Computed values

At the r2SCAN level, a neutral K interstitial in KFeMo2O8 [P-3m1] (36-atom cell) shows a largest host-atom relaxation distance of 0.199 Å. At the r2SCAN level, a neutral boron vacancy (site 3 of 3) in monoclinic Ta₃W₃B₄ [C2] (30-atom host supercell) shows a largest host-atom relaxation distance of 0.046 Å. According to r2SCAN, neutral interstitial germanium in orthorhombic zirconium monogermanide [Cmcm] (24-atom host supercell) has a largest host-atom relaxation distance of 0.493 Å. At the r2SCAN level, a neutral germanium-on-nickel antisite in tetragonal PdNiGe [P4/nmm] (24-atom host supercell) shows a largest host-atom relaxation distance of 0.280 Å. At the r2SCAN level, a neutral Ge vacancy in Ba4Ga3Ge [Pmm2] (32-atom cell) shows a largest host-atom relaxation distance of 0.154 Å. According to r2SCAN, a neutral O interstitial in Pd3Cu5 [Cmmm] (32-atom cell) has a largest host-atom relaxation distance of 0.480 Å. According to PBEsol, a neutral interstitial lithium atom in orthorhombic manganese(IV) oxide [Pnnm] (24-atom host supercell) has a largest host-atom relaxation distance of 0.142 Å. According to r2SCAN, a neutral scandium vacancy (10-fold site) in tetragonal Sc₄CSb₂ [I4/mmm] (35-atom host supercell) has a largest host-atom relaxation distance of 0.217 Å. At the r2SCAN level, a neutral interstitial boron atom in tetragonal MgPt₅Ga [P4/mmm] (28-atom host supercell) shows a largest host-atom relaxation distance of 0.148 Å. According to r2SCAN, a neutral interstitial nitrogen atom in tetragonal Pt₆AgSn [P4/mmm] (32-atom host supercell) has a largest host-atom relaxation distance of 0.240 Å. At the r2SCAN level, a neutral Rh interstitial in LiRhSe2 [P-3m1] (36-atom cell) shows a largest host-atom relaxation distance of 0.339 Å. According to r2SCAN, a neutral Li interstitial in pyrite-type PdN2 [Pa-3] (48-atom cell) has a largest host-atom relaxation distance of 0.238 Å. According to r2SCAN, neutral interstitial potassium in monoclinic K₂Mn₃S₄ [P2/c] (36-atom host supercell) (remark: not the ground state) has a largest host-atom relaxation distance of 1.429 Å. According to r2SCAN, a neutral interstitial carbon atom in trigonal ScMnGe [P31m] (27-atom host supercell) has a largest host-atom relaxation distance of 0.203 Å. According to r2SCAN, a neutral interstitial hydrogen atom in trigonal RbMgIrCl₆ [P312] (27-atom host supercell) has a largest host-atom relaxation distance of 1.099 Å. At the r2SCAN level, a neutral nickel vacancy in 2H-silver nickel oxide [P6₃/mmc] (32-atom host supercell) (remark: doubtful: the cells may differ in a second way, such as a distortion that only some of them made, so their differences needn't come from the stated change) shows a largest host-atom relaxation distance of 0.131 Å. According to r2SCAN, a neutral nitrogen vacancy in tetragonal AcZn₂PN₄ [I-42m] (32-atom host supercell) has a largest host-atom relaxation distance of 0.141 Å. At the r2SCAN level, a neutral interstitial oxygen atom in trigonal Y₃ZnGa₃Ge₂ [P31m] (27-atom host supercell) shows a largest host-atom relaxation distance of 0.329 Å. According to PBEsol, a neutral phosphorus vacancy in rhombohedral GaBPAs [R3m] (-1.2% biaxial epitaxial strain on (0001) (ordered-phase indexing), 28-atom simulation cell) has a largest host-atom relaxation distance of 0.447 Å. According to r2SCAN, neutral interstitial calcium in monoclinic BaCa₃Al₈ [Cm] (36-atom host supercell) has a largest host-atom relaxation distance of 1.637 Å. At the r2SCAN level, neutral interstitial barium in trigonal BaIrPtO₆ [P312] (27-atom host supercell) shows a largest host-atom relaxation distance of 0.453 Å. According to r2SCAN, a neutral Cs interstitial in Cs2PdCuCl6 [I4/mmm] (30-atom cell) has a largest host-atom relaxation distance of 0.656 Å. At the PBEsol level, a neutral boron vacancy in tetragonal Ta₂FeB₂ [P4/mbm] (30-atom host supercell) shows a largest host-atom relaxation distance of 0.079 Å. At the r2SCAN level, a neutral F interstitial in BaAg2ZnF8 [P-1] (36-atom cell) shows a largest host-atom relaxation distance of 0.433 Å. At the r2SCAN level, a neutral La interstitial in La2ScAlO6 [R3] (30-atom cell) shows a largest host-atom relaxation distance of 0.517 Å. According to HSE06, neutral interstitial phosphorus in monoclinic In₂Al₃P₂As₃ [C2] (30-atom host supercell) has a largest host-atom relaxation distance of 1.173 Å. At the PBEsol level, a neutral O interstitial in Sc2Co3Pt [R-3m] (24-atom cell) shows a largest host-atom relaxation distance of 0.299 Å. According to r2SCAN, a neutral interstitial nitrogen atom in trigonal La₆RhSb₂ [P31m] (27-atom host supercell) has a largest host-atom relaxation distance of 0.841 Å. At the r2SCAN level, neutral interstitial niobium in monoclinic Nb₃Ni₅Sb₅ [C2] (26-atom host supercell) shows a largest host-atom relaxation distance of 0.265 Å. At the r2SCAN level, a neutral H interstitial in LiCaN [P42/mmc] (24-atom cell) shows a largest host-atom relaxation distance of 0.338 Å. According to r2SCAN, neutral interstitial rhodium in triclinic LaRhAl₁₁ [P-1] (26-atom host supercell) has a largest host-atom relaxation distance of 1.012 Å. According to r2SCAN, neutral interstitial titanium in hexagonal Ti₃N [P6₃22] (24-atom host supercell) has a largest host-atom relaxation distance of 0.348 Å.